Simulation summary

r2SCAN gives Ba2PtAu (space group Amm2) (at 6 GPa) an average DOS within approximately ±0.2 eV of the Fermi level of 0.532 states/eV per atom and a Fermi-surface average of vF of 5.463 10⁵ m/s. MS2 predicts that trigonal HfSeTe (space group P3m1, trigonal) has an average DOS within approximately ±0.2 eV of the Fermi level of 0.146 states/eV per atom. SOGGA predicts that trigonal BaSi2 (space group P-3m1) has an average DOS within approximately ±0.2 eV of the Fermi level of 0.393 states/eV per atom and a Fermi-surface average of vF of 5.896 10⁵ m/s. optB88-vdW gives rhombohedral InB3N3As (space group R3m, rhombohedral) an average DOS within approximately ±0.2 eV of the Fermi level of 0.089 states/eV per atom. PBEsol predicts that trigonal RhIrBaO6 (space group P312, trigonal) (uniaxially strained by +0.5% along [0001]) has an average DOS within approximately ±0.2 eV of the Fermi level of 0.666 states/eV per atom, a strain energy of 0.085 meV atom⁻¹ and an applied uniaxial stress (σ > 0 for tension) of 0.376 GPa. rMS-RPBEl gives tetragonal CoLuPO (space group P4/nmm, tetragonal) an average DOS within approximately ±0.2 eV of the Fermi level of 0.224 states/eV per atom, a spin polarization near the Fermi level of 36.22 % and a maximum local spin moment of 0.504 μ_B. r2SCAN+SOC gives BeZnPb2As4 (space group I-42m) an average DOS within approximately ±0.2 eV of the Fermi level of 0.053 states/eV per atom. LDA+SOC gives hexagonal HfTe2 (space group P6_3mc, hexagonal) an average DOS within approximately ±0.2 eV of the Fermi level of 0.317 states/eV per atom. vdW-DF3-opt2 gives tetragonal SnAuCu (space group I4/mmm, tetragonal) an average DOS within approximately ±0.2 eV of the Fermi level of 0.302 states/eV per atom. LDA predicts that Ti2SiPTe2 (space group P-4m2) has an average DOS within approximately ±0.2 eV of the Fermi level of 0.350 states/eV per atom. BEEF-vdW predicts that orthorhombic MnTiBaSb2O (space group Pmmm, orthorhombic) has an average DOS within approximately ±0.2 eV of the Fermi level of 0.478 states/eV per atom, a spin polarization near the Fermi level of 7.82 % and a maximum local spin moment of 3.494 μ_B. HSE06 gives orthorhombic InSc2Ag (space group Pmmm, orthorhombic) an average DOS within approximately ±0.2 eV of the Fermi level of 0.486 states/eV per atom, a Fermi-surface average of vF of 4.872 10⁵ m/s, a Voigt–Reuss–Hill shear modulus of 46.17 GPa, an aggregate Young's modulus Y (VRH) of 116.1 GPa, a Voigt-Reuss-Hill Poisson ratio ν_VRH of 0.257 and a polycrystalline longitudinal sound velocity of 4.822 km/s. HSEsol predicts that tetragonal LiFe5 (space group P4/mmm, tetragonal) has an average DOS within approximately ±0.2 eV of the Fermi level of 0.501 states/eV per atom, a spin polarization near the Fermi level of -55.29 % and a maximum local spin moment of 3.155 μ_B. LDA predicts that tetragonal CoTiSi (space group P4/nmm, tetragonal) (10 GPa) has an average DOS within approximately ±0.2 eV of the Fermi level of 0.800 states/eV per atom. HSE06 predicts that tetragonal NbSiBi (space group P4/nmm, tetragonal) has an average DOS within approximately ±0.2 eV of the Fermi level of 0.182 states/eV per atom, a Voigt–Reuss–Hill shear modulus of 94.78 GPa, an aggregate Young's modulus Y (VRH) of 228.4 GPa, a C11 of 240.8 GPa, a C12 of 84.77 GPa and a C13 of 77.08 GPa. HSE06 gives tetragonal IrTaSr (space group P4/nmm, tetragonal) an average DOS within approximately ±0.2 eV of the Fermi level of 0.548 states/eV per atom.